Calculations on BaZrO3 (space group I4/mcm) with r²SCAN yield a bulk modulus of 160 GPa. Calculations on Ti6AlAs2 (space group P-62m) with r²SCAN yield an interband ε2 (0.5 eV) of 41, an interband ε2 (0.75 eV) of 41, an interband ε2 (1 eV) of 38, an interband ε2 (1.25 eV) of 46, an interband ε2 (1.5 eV) of 33 and an interband ε2 (2 eV) of 16. With r²SCAN, we obtain for TaNb2B6 (space group P6/mmm) a mean Bader basin volume (Ta) of 11.4 Å³, a mean Bader basin volume (Nb) of 11.3 Å³ and a mean Bader basin volume (B) of 8.1 Å³. Calculations on NaInGa2Cl8 (space group P-3) with HSE06 yield a theoretical band gap of 5.53 eV. Calculations on MnC6O6N2H6S2F6 (space group P-1) with r2SCAN+U+rVV10 yield an electron density of states mass of 5.2 m_e, an effective density of conduction states at 300 K of 3e+20 per cm³, a distance to the next conduction band of its spin of 0.02 eV, a distance to the conduction bottom of the other spin of 0.50 eV, a hole mass of 5.6 m_e and a hole density of states mass of 7.8 m_e. With r2SCAN+rVV10, we obtain for BaCaMgBi2 (space group Cmc2_1) an energy above hull of 0.0 meV/atom, a cohesive energy of 3.28 eV/atom, a density of 5.95 g/cm³ and a formation energy with spin-orbit coupling of -0.988 eV/atom. Calculations on Zr6ZnC4 (space group Cmcm) with r²SCAN yield a unscreened plasma energy of free electrons of 2.61 eV, a least unscreened plasma energy over polarisations of 1.82 eV, a lowest plasmon of 18.78 eV, a sunlight absorbed by an opaque piece of 52 %, a daylight through a 10 nm film of 32 % and a width of hyperbolic range of 0.00 eV. Calculations on Nb3V8Ru (space group R3m) with r²SCAN yield a formation energy of -0.07 eV per atom.